We ran DFT-r2SCAN on wurtzite AlN doped with 16.7% La on the cation sites (0% biaxially strained (0001) film, disorder represented by a single Al₄₀La₈N₄₈ SQS, concerted polarization flip through the flat-layered hexagonal structure) (remark: the same calculation in r2SCAN+rVV10 missed its lab check; real films switch at far lower fields) and found that its theoretical intrinsic coercivity from the steepest slope of the polarization-reversal path, forward is 41.4 MV/cm and its theoretical intrinsic coercivity from the steepest slope of the polarization-reversal path, backward is 40.9 MV/cm.